Within r2SCAN meta-GGA, MoPt$_5$ in Cmmm is found to have a shortest Mo–Pt distance of 2.71 Å and a nearest-neighbour spacing d(Pt–Pt) of 2.73 Å.
C15H20O2 in Cc was studied in r2SCAN+rVV10, where its shortest C–H distance equals 1.08 Å, its shortest C–O distance equals 1.22 Å and its nearest-neighbour spacing d(C–C) equals 1.39 Å.